BAs doped to 10^18.83 cm⁻³ with beryllium, grown at 900 °C in 10^−1 bar of hydrogen with the anion chemical potential a fraction 0 of the way from the anion-poor to the anion-rich limit, and subsequently annealed at 600 °C was studied in VASP (PBEsol) (remark: an upper limit), where its decimal logarithm of the compensation charge density in cm⁻³ equals 12.
MoSe2, doped with 10^20.6 cm⁻³ Nb, grown at 800 °C with anion share 0.3 was studied in our DFT code (r2SCAN) (remark: an upper limit), where its decimal logarithm of the compensation charge density in cm⁻³ equals 12.
Within VASP (PBEsol with hybrid band edges), a crystal of silicon grown at 1200 °C with gallium impurities at a density of 10^17 cm⁻³ is found to have a decimal logarithm of the compensation charge density in cm⁻³ of 12.98.
BAs grown at 900 °C (anion share 1) with Be at a doping level of 10^17 cm⁻³ was studied in HSE (25% exact exchange, 33% in cubic BN) defect energies in mass action (remark: an upper limit), where its decimal logarithm of the compensation charge density in cm⁻³ equals 12.
GaAs, doped with 10^18.24 cm⁻³ Zn, grown at 420 °C with anion share 0.6 was studied in HSE (33% exact exchange) defect energies in mass action (remark: an upper limit), where its decimal logarithm of the compensation charge density in cm⁻³ equals 12.
Cu2O, doped with 10^17 cm⁻³ Li, grown at 920 °C with anion share 1 was studied in VASP (PBEsol with hybrid band edges), where its decimal logarithm of the compensation charge density in cm⁻³ equals 19.39 and its dopant supersaturation equals -0.930 eV.
WS2, doped with 10^18.5 cm⁻³ Nb, grown at 650 °C with anion share 0.3 was studied in VASP (PBEsol) (remark: an upper limit), where its decimal logarithm of the compensation charge density in cm⁻³ equals 12.
Within our DFT code (r2SCAN), GaAs–GaP alloy (50% GaP) doped with Zn to 10^18.25 cm⁻³, grown at 600 °C, anion share 0.57 and a hydrogen partial pressure of 10^−1 bar, with a post-growth anneal at 550 °C (remark: an upper limit) is found to have a decimal logarithm of the compensation charge density in cm⁻³ of 12.
Within VASP (PBEsol), MoS2 grown at 680 °C (anion share 0.75) with P at a doping level of 10^17.85 cm⁻³ (remark: an upper limit) is found to have a decimal logarithm of the compensation charge density in cm⁻³ of 12.
Within our DFT code (r2SCAN), GaSe with dopant densities of 10^16.6 cm⁻³ for Cd and 10^16 cm⁻³ for O after growth at 575 °C with anion share 1 (remark: an upper limit) is found to have a decimal logarithm of the compensation charge density in cm⁻³ of 12.
Within our DFT code (r2SCAN), WSe2, doped with 10^20.46 cm⁻³ Nb, grown at 1100 °C with anion share 0.6 (remark: an upper limit) is found to have a decimal logarithm of the compensation charge density in cm⁻³ of 12.
zinc-doped CuGaSe2 with a dopant concentration of 10^15 cm⁻³, grown at 950 °C with anion and copper shares of 1 and 1 respectively was studied in HSE (33% exact exchange) defect energies with mass action, where its decimal logarithm of the compensation charge density in cm⁻³ equals 17.78 and its dopant supersaturation equals -1.46 eV.